ZrTiIr₂Sb₂ (Pm)
functional: DFT (r2SCAN)
5s orbital population per Sb atom (occupied states): 1.5
occupied Sb 5s band centre relative to the VBM: -10.09 eV
5p orbital population per Sb atom (occupied states): 3.6
occupied Sb 5p band centre relative to the VBM: -3.61 eV